First-principles data

Crystal & Symmetry & Case & Functional & Result \\
\hline
NiSi & Pnma & Be migration by the interstitial mechanism, axes b < a < c & DFT (r2SCAN) & Q$_B$(Be, TS) from Bader charge analysis 1.55 e; m_Be at the TS 0 μB; transition-state relaxation volume 11.3 Å3; shortest Be–Ni separation in the transition-state geometry 2.05 Å; shortest Be–Si separation in the transition-state geometry 2.12 Å \\
wurtzite BeO & - & boron-for-beryllium substitution, charge -1, atom: Be with 4 O at 1.64 to 1.94 Å, 1 B at 1.84 Å and 1 Be at 2.10 Å, 1.8 Å from the defect & DFT (r2SCAN) & QTAIM atomic charge of Be in the ground state 1.70 e; shift in the QTAIM atomic charge of Be from its value in the defect-free crystal -0.02 e \\